Simulation summary

With RPBE-D3//r2SCAN+rVV10, we obtain for SiH4 adsorbed on Si(100)-(2×1), with one Br on each dimer atom (coverage 0.85 per nm², intact) (remark: not checked against measurements) an adsorption energy, negative when adsorption is favourable of -0.16 eV.
Calculations on phosphorus at the nitrogen position (P(N)) in wurtzite InN (P63mc) (charge state 0, 1×10²⁰ defects per cm³) with r2SCAN + T-matrix and Boltzmann transport (remark: this method missed its lab check) yield an average inverse relaxation time for phonon-defect scattering at 0.5 THz (mass term only) of 0.00044 ns⁻¹, an average inverse relaxation time for phonon-defect scattering at 1 THz (mass term only) of 0.0069 ns⁻¹, an average inverse relaxation time for phonon-defect scattering at 1.5 THz (mass term only) of 0.035 ns⁻¹, an average inverse relaxation time for phonon-defect scattering at 2 THz (mass term only) of 0.12 ns⁻¹, an average inverse relaxation time for phonon-defect scattering at 3 THz (mass term only) of 0.74 ns⁻¹ and an average inverse relaxation time for phonon-defect scattering at 4 THz (mass term only) of 0.48 ns⁻¹.
Calculations on Hf(OMe)4 adsorbed on amorphous SiO2 with 4.1 OH per nm² (undissociated, 0.69 molecules/nm²) with RPBE-D3//r2SCAN+rVV10 (remark: the same calculation in r2SCAN+rVV10 missed its lab check; one small patch, and a learned potential made the glass; counts from the monomer, though the vapour can be largely dimers; the surface is metastable, as it has a lower form) yield an adsorption energy, negative when adsorption is favourable of -1.00 eV.
Calculations on copper at the hafnium position (Cu(Hf)) in baddeleyite-type HfO2 (total magnetic moment 1 μB for q = 0 and 2 μB for q = -1, metastable configuration at q = 0) with HSE06 (remark: the same atoms are lower as another defect; may be a broken-symmetry spin state; the spin is unsure; from an extrapolated curve; such values missed their lab check) yield a relaxation energy in charge state 0, from the equilibrium geometry of charge state -1 of 0.95 eV and a Huang–Rhys factor for lattice relaxation after the charge-state change -1 → 0, evaluated in charge state 0 of 28.
With B2GP-PLYP-D3(BJ)//ωB97X-D3(BJ), we obtain for the gas-phase dissociative ionization e⁻ + GeHEt → GeH + C2H5⁺ + 2 e⁻ (remark: not checked against measurements) an Eth (thermochemical, 0 K) of 10.60 eV.
With transition-state theory on HSE06-D3(BJ)//r2SCAN+rVV10, we obtain for the reaction N-H* + HfCp(NMe2)3 → N-Hf(C5H5)(NMe2)2* + HNMe2 (HfCp(NMe2)3 = (cyclopentadienyl)tris(dimethylamido)hafnium) at a full inhibitor layer of pivalic acid (bound by tBuCOOH + NH2* → C5H9O2* + NH3; 3.4 per nm²), less one molecule per cell, on amorphous Si3N4 surface with 4.3 NH2 nm⁻² and 4.3 NH nm⁻² (at a gas pressure of 10 Pa, in a 1.16 nm² simulation cell) (remark: not checked against measurements; from a constrained structure, not a true saddle; its edge-sharing tetrahedra may be unusually reactive; one patch of a glass that a learned potential made; the slab has a lower form; with estimated vibrations) an Arrhenius activation energy of the reaction from the adsorbed state at 250 °C of 3.91 eV, a log10 of the rate constant from the adsorbed state in s⁻¹ at 250 °C of -26.7 and a log10 of the reactive sticking coefficient at 250 °C of -38.6.
With transition-state theory on optB88-vdW//r2SCAN+rVV10, we obtain for MoCl5 adsorbed on a full inhibitor layer of 1-hexyne (bound by BuCCH → C6H9* + ½ H2; 5.4 per nm²) on clean W(110) surface (at a gas pressure of 10 Pa, in a 1.48 nm² simulation cell) (remark: not checked against measurements; the adsorbed precursor is ionized, so this holds only at about one per cell; with estimated vibrations) a log10 of the equilibrium fractional coverage by the intact molecule at 400 °C, ignoring reactions of -4.8.
With r2SCAN+rVV10, we obtain for the reaction Ru(dmbd)(CO)3 → C9H9O3Ru* + H* (by C-H scission; Ru(dmbd)(CO)3 = tricarbonyl(2,3-dimethylbutadiene)ruthenium) at a full inhibitor layer of 3-hexyne (bound by hexyne → C6H9* + ½ H2; 3.2 per nm²), less one molecule per cell, on clean Ru(0001) surface (in-plane cell area 1.57 nm²) (remark: not checked against measurements; a product has no bond to the surface, and might desorb) an energy change of reaction from isolated reactants to adsorbed products of 0.60 eV.